Computed values

We ran r2SCAN+rVV10 on monoclinic Tl3Sc2PuTe6 (No. 12) and found that its me* (DOS) is 14 m_0, its CB effective density of states at 300 K is 1.3e+21 cm^-3, its energy offset of the next same-spin conduction band is 0.00 eV, its hole effective mass is 0.47 m_0, its density-of-states mass md* for holes is 0.52 m_0 and its effective valence band density of states (300 K) is 9.5e+18 cm^-3. When tetragonal Cs2USeBr5 (No. 107) is calculated with r2SCAN+U, the me* (DOS) is 10 m_0, the CB effective density of states at 300 K is 8.3e+20 cm^-3, the energy offset of the next same-spin conduction band is 0.00 eV, the hole effective mass is 3.0 m_0, the density-of-states mass md* for holes is 4.2 m_0 and the effective valence band density of states (300 K) is 2.2e+20 cm^-3. We ran DFT (r2SCAN) on KSr2Ta3O10 (P4/mmm) and found that its me* (DOS) is 0.88 m_0, its CB effective density of states at 300 K is 2.1e+19 cm^-3, its energy separation to the next conduction band is 0.69 eV, its hole effective mass is 3.4 m_0, its density-of-states mass md* for holes is 8.4 m_0 and its effective valence band density of states (300 K) is 6.1e+20 cm^-3. We ran DFT (r2SCAN) on double perovskite LiLa2TaO6 and found that its me* (DOS) is 3.1 m_0, its CB effective density of states at 300 K is 1.4e+20 cm^-3, its energy separation to the next conduction band is 0.00 eV, its hole effective mass is 4.3 m_0, its density-of-states mass md* for holes is 12 m_0 and its effective valence band density of states (300 K) is 1e+21 cm^-3. We ran DFT (r2SCAN) on Cs2TaF7 (C2/c) and found that its me* (DOS) is 19 m_0, its CB effective density of states at 300 K is 2e+21 cm^-3, its energy separation to the next conduction band is 0.00 eV, its hole effective mass is 30 m_0, its density-of-states mass md* for holes is 19 m_0 and its effective valence band density of states (300 K) is 2e+21 cm^-3. When MgAgP (F-43m) is calculated with DFT (r2SCAN), the me* (DOS) is 0.069 m_0, the CB effective density of states at 300 K is 4.5e+17 cm^-3, the energy separation to the next conduction band is 2.90 eV, the hole effective mass is 0.42 m_0, the density-of-states mass md* for holes is 1.5 m_0 and the effective valence band density of states (300 K) is 4.6e+19 cm^-3. When tetragonal Bi4O4ICl3 (No. 99) is calculated with r2SCAN+rVV10, the me* (DOS) is 0.47 m_0, the CB effective density of states at 300 K is 8e+18 cm^-3, the energy separation to the next conduction band is 0.18 eV, the hole effective mass is 0.75 m_0, the density-of-states mass md* for holes is 2.4 m_0 and the effective valence band density of states (300 K) is 9.1e+19 cm^-3. We ran r2SCAN+rVV10 on Br2F5 (P-1) and found that its me* (DOS) is 15 m_0, its CB effective density of states at 300 K is 1.4e+21 cm^-3, its energy separation to the next conduction band is 1.60 eV, its hole effective mass is 4.7 m_0, its density-of-states mass md* for holes is 9.9 m_0 and its effective valence band density of states (300 K) is 7.8e+20 cm^-3. We ran r2SCAN+rVV10 on monoclinic RbLiHgBr4 (No. 11) and found that its me* (DOS) is 0.57 m_0, its CB effective density of states at 300 K is 1.1e+19 cm^-3, its energy separation to the next conduction band is 0.52 eV, its hole effective mass is 1.3 m_0, its density-of-states mass md* for holes is 3.0 m_0 and its effective valence band density of states (300 K) is 1.3e+20 cm^-3. When tetragonal Ba3TiS5 (No. 140) is calculated with r2SCAN+rVV10, the me* (DOS) is 2.3 m_0, the CB effective density of states at 300 K is 8.9e+19 cm^-3, the energy separation to the next conduction band is 0.24 eV, the hole effective mass is 0.74 m_0, the density-of-states mass md* for holes is 0.88 m_0 and the effective valence band density of states (300 K) is 2.1e+19 cm^-3. When rhombohedral NaZn4P3 (No. 166) is calculated with DFT (r2SCAN), the me* (DOS) is 1.6 m_0, the CB effective density of states at 300 K is 5e+19 cm^-3, the energy separation to the next conduction band is 0.93 eV, the hole effective mass is 0.54 m_0, the density-of-states mass md* for holes is 1.1 m_0 and the effective valence band density of states (300 K) is 2.9e+19 cm^-3. Experimentally, TiO2 (anatase, I41/amd) has a hole mass of 0.8 m_e (298 K). We ran DFT (r2SCAN) on TiO2 (P3121) and found that its me* (DOS) is 1.8 m_0, its CB effective density of states at 300 K is 5.9e+19 cm^-3, its energy separation to the next conduction band is 0.17 eV, its hole effective mass is 2.9 m_0, its density-of-states mass md* for holes is 7.6 m_0 and its effective valence band density of states (300 K) is 5.3e+20 cm^-3. We ran DFT (r2SCAN) on Lu2MgS4 thiospinel and found that its me* (DOS) is 0.45 m_0, its CB effective density of states at 300 K is 7.6e+18 cm^-3, its energy separation to the next conduction band is 0.40 eV, its hole effective mass is 1.1 m_0, its density-of-states mass md* for holes is 2.6 m_0 and its effective valence band density of states (300 K) is 1e+20 cm^-3. We ran DFT (r2SCAN) on rhombohedral CaPb(BO3)2 (No. 148) and found that its me* (DOS) is 1.2 m_0, its CB effective density of states at 300 K is 3.2e+19 cm^-3, its energy separation to the next conduction band is 4.74 eV, its hole effective mass is 2.8 m_0, its density-of-states mass md* for holes is 8.6 m_0 and its effective valence band density of states (300 K) is 6.3e+20 cm^-3. We ran r2SCAN+rVV10 on C2H10Cl2N2O (P21/c) and found that its me* (DOS) is 2.0 m_0, its CB effective density of states at 300 K is 7.1e+19 cm^-3, its energy separation to the next conduction band is 0.42 eV, its hole effective mass is 5.7 m_0, its density-of-states mass md* for holes is 6.8 m_0 and its effective valence band density of states (300 K) is 4.5e+20 cm^-3. When α-HoSF is calculated with DFT (r2SCAN), the me* (DOS) is 0.43 m_0, the CB effective density of states at 300 K is 7.1e+18 cm^-3, the energy separation to the next conduction band is 1.62 eV, the hole effective mass is 0.66 m_0, the density-of-states mass md* for holes is 1.8 m_0 and the effective valence band density of states (300 K) is 6.1e+19 cm^-3. We ran r2SCAN+rVV10 on tetragonal Cs2HgO2 (No. 139) and found that its me* (DOS) is 2.6 m_0, its CB effective density of states at 300 K is 1.1e+20 cm^-3, its energy separation to the next conduction band is 1.45 eV, its hole effective mass is 1.9 m_0, its density-of-states mass md* for holes is 4.4 m_0 and its effective valence band density of states (300 K) is 2.3e+20 cm^-3. When Li2B6O9F2 (Cc) is calculated with DFT (r2SCAN), the me* (DOS) is 0.66 m_0, the CB effective density of states at 300 K is 1.4e+19 cm^-3, the energy separation to the next conduction band is 0.60 eV, the hole effective mass is 8.1 m_0, the density-of-states mass md* for holes is 10 m_0 and the effective valence band density of states (300 K) is 8.4e+20 cm^-3. When rhombohedral Y3Ag3TeS8 (No. 166) is calculated with DFT (r2SCAN), the me* (DOS) is 0.92 m_0, the CB effective density of states at 300 K is 2.2e+19 cm^-3, the energy separation to the next conduction band is 0.77 eV, the hole effective mass is 0.62 m_0, the density-of-states mass md* for holes is 1.6 m_0 and the effective valence band density of states (300 K) is 5e+19 cm^-3. We ran r2SCAN+rVV10 on monoclinic Tl2TbDyS4 (No. 10) and found that its me* (DOS) is 1.9 m_0, its CB effective density of states at 300 K is 6.4e+19 cm^-3, its energy separation to the next conduction band is 0.02 eV, its hole effective mass is 0.36 m_0, its density-of-states mass md* for holes is 0.40 m_0 and its effective valence band density of states (300 K) is 6.3e+18 cm^-3. When Sr6ZnTc2O12 (C2/m) is calculated with DFT (r2SCAN), the me* (DOS) is 3.6 m_0, the CB effective density of states at 300 K is 1.7e+20 cm^-3, the energy offset of the next same-spin conduction band is 0.04 eV, the hole effective mass is 7.0 m_0, the density-of-states mass md* for holes is 7.7 m_0 and the effective valence band density of states (300 K) is 5.4e+20 cm^-3. We ran r2SCAN+rVV10 on triclinic C17H9ClN2O2 (No. 2) and found that its me* (DOS) is 9.1 m_0, its CB effective density of states at 300 K is 6.9e+20 cm^-3, its energy separation to the next conduction band is 0.12 eV, its hole effective mass is 8.6 m_0, its density-of-states mass md* for holes is 9.1 m_0 and its effective valence band density of states (300 K) is 6.9e+20 cm^-3. When trigonal Ba2ZnCoO2Te2 (No. 156) is calculated with r2SCAN+rVV10, the me* (DOS) is 5.0 m_0, the CB effective density of states at 300 K is 2.8e+20 cm^-3, the energy offset of the next same-spin conduction band is 0.32 eV, the hole effective mass is 3.0 m_0, the density-of-states mass md* for holes is 3.9 m_0 and the effective valence band density of states (300 K) is 1.9e+20 cm^-3. We ran r2SCAN+rVV10 on C8H8Cl2CoN4 (I4122) and found that its me* (DOS) is 18 m_0, its CB effective density of states at 300 K is 2e+21 cm^-3, its energy offset of the next same-spin conduction band is 0.37 eV, its density-of-states mass md* for holes is 23 m_0, its effective valence band density of states (300 K) is 2.8e+21 cm^-3 and its ΔE to next VB (same spin) is 0.17 eV.